First-principles data

Compound	Space group	Case	Theory	Remark	Surface energy [J/m²]
(010) orthorhombic TlV8Se14S2 surface	No. 25	-	DFT-r2SCAN	-	0.06
(10-11) rhombohedral Ca2Ir5Ga2 surface	No. 166	-	DFT-r2SCAN	-	1.76
(101) tetragonal La2BeAl2O7 surface	No. 113	-	DFT-r2SCAN	-	1.25
(11-21) trigonal Ba3Ga3Sn2SbO14 surface	No. 150	-	DFT-r2SCAN	-	1.00
(110) tetragonal Pt2CuIn surface	No. 123	-	DFT-r2SCAN	-	1.60
(011) monoclinic LiZnBeAlS4 surface	No. 7	-	DFT-r2SCAN	-	0.42
TiVMoN3	R3	(10-10) surface	DFT-PBEsol	-	3.35
(103) orthorhombic B5CN4 surface	No. 51	-	DFT-PBEsol	-	3.41
(100) cubic RbWO3 surface	No. 221	-	DFT-PBEsol	-	0.90
(10-12) hexagonal Mg3Pt5B surface	No. 193	-	DFT-r2SCAN	perhaps lowered by a distortion	1.08
(0001) trigonal Mg3Ga2Te4O18 surface	No. 150	-	DFT-r2SCAN	may be polar	1.08
(110) tetragonal Nb5S4 surface	No. 87	-	DFT-r2SCAN	-	0.91
(103) tetragonal Ru4Ta3O14 surface	No. 136	-	DFT-r2SCAN	-	1.75
(101) orthorhombic Ti3IrO surface	No. 62	-	DFT-r2SCAN	-	2.16
(211) orthorhombic ordered RbCdBr0.5Cl2.5 surface	No. 26	-	r2SCAN+rVV10	-	0.39
(100) triclinic (NH4)3KSn4F12 surface	No. 1	-	DFT-r2SCAN	-	0.16
K2ZnSiSe4	I-42m	(100) surface	DFT-r2SCAN	-	0.26
(110) pyrochlore Mn2Sc2O7 surface	-	-	DFT-r2SCAN	may be polar	1.66
Sc2CS	P63/mmc	(0001) surface	DFT-r2SCAN	-	1.58
(0001) trigonal NaZr4Ga2N2 surface	No. 156	-	r2SCAN+rVV10	-	0.41
(001) tetragonal Ba8SiO6 surface	No. 139	-	DFT-r2SCAN	-	0.34
(10-17) rhombohedral BeNiAl4O8 surface	No. 166	-	r2SCAN+U	may be polar	2.27
K3BiPa2O9	Cmmm	(310) surface	DFT-r2SCAN	may be polar	0.96
(11-20) trigonal InZr6Sn16RuO48 surface	No. 162	-	DFT-r2SCAN	-	1.36
(02-21) rhombohedral ordered Mg1.5Cd0.5OF3 surface	No. 148	-	r2SCAN+rVV10	may be polar	0.85
(100) orthorhombic ThTaN3 surface	No. 62	-	DFT-PBEsol	-	1.06
Mg3Ni3Al2	R-3m	(11-20) surface, no spin	DFT-r2SCAN	-	1.58
ScHf5Pd16Si7	Pmm2	(110) surface	DFT-r2SCAN	-	1.82
(0001) trigonal ScTe2 surface	No. 164	-	vdW-DF-cx	-	0.24
Sr2YAlO5	Imma	(141) surface	DFT-r2SCAN	may be polar	1.19
(110) cubic CaCu7O12 surface	No. 204	-	DFT-r2SCAN	-	1.07
(110) orthorhombic Zn2BeS3 surface	No. 36	-	r2SCAN+rVV10	-	0.67